DFT results

DFT (PBEsol) run on B diffusion along the Σ9 (114)[1-10] symmetric tilt grain boundary in bcc Mo (remark: the same calculation in r2SCAN missed its lab check) finished: energy of substitutional B above the most favourable B configuration there = 1.25 eV, interstitial B energy relative to the most stable B site there = 0.00 eV
RPBE run on B diffusion along the coincidence interface of Ru(0001) with β-Si3N4(0001), matched at 25:3 surface cells, rotated by 30°, Si3N4 strained by 2.6% and 2.6% (remark: the same calculation in r2SCAN missed its lab check; an idealized interface) finished: energy of substitutional B above the most favourable B configuration there = 1.05 eV, interstitial B energy relative to the most stable B site there = 0.00 eV
r2SCAN meta-GGA run on B diffusion along the Σ11 (113)[1-10] symmetric tilt grain boundary in fcc Cu (remark: this method missed its lab check) finished: energy of substitutional B above the most favourable B configuration there = 0.99 eV, interstitial B energy relative to the most stable B site there = 0.00 eV